* CoCrMn$_2$ (No. 225): r2SCAN (remark: doubtful: the run may have ended in a false, metastable or unconverged electronic or spin state) a 5.950 Å, density 6.964 g cm⁻³, average nearest-neighbor distance 2.576 Å
* GaInPSb (No. 17), (001)-plane biaxial strain: +1%: r2SCAN atomic volume 27.4 Å³/atom
* Ca$_4$O$_8$SiTi (No. 65): HSE06 density 3.787 g cm⁻³, average nearest-neighbor distance 1.961 Å, a 5.194 Å, b 11.85 Å, c-axis lattice parameter 5.190 Å, ⟨d$_{NN}$⟩ (Ti site, 6-fold coordination) 1.925 Å
* FeIn$_2$Yb (No. 63): r2SCAN maximum spin magnetic moment on a single atom 2.769 μB
* Sc2ZrTiCo4 (P4/mmm): PBEsol net magnetic moment μ 0.25 μB per atom
* Ru$_8$Ta (No. 139), -0.5% strain applied along the [001] axis: r2SCAN DOS within ~0.2 eV of E$_F$ 1.081 states/eV per atom, elastic strain energy 0.344 meV atom⁻¹, stress along the uniaxial loading direction (positive for tension) -1.543 GPa
* O$_3$Sc$_2$ (No. 60), keeping the In$_2$O$_3$ lattice: r2SCAN average nearest-neighbor distance 2.121 Å, ⟨d$_{NN}$⟩ (Sc site, 6-fold coordination) 2.199 Å
* AsCuSe$_4$ (No. 82): MS-B86bl (remark: doubtful: it includes the strain energy of another functional's geometry) ΔE relative to C2/m 91.31 meV atom⁻¹
* In3AsS3 (Cm): PBEsol (remark: doubtful: the gap is so narrow that the bands may be inverted) electron effective mass m* 0.10 m_0
* Ba$_2$F$_2$NiO$_2$ (No. 139): SevenNet-l3i5 (machine-learned potential) atomic volume 17.8 Å³/atom
* Pt$_2$S$_6$Ta (No. 12): HSE06 DOS within ~0.2 eV of E$_F$ 0.385 states/eV per atom
* In2Se (C2/m), +2.4% biaxial strain in the (100) plane: PBEsol d$_{max}$ from Se to its first coordination shell 2.933 Å, ε$_⊥$ (normal to the (100) plane) -2.765 %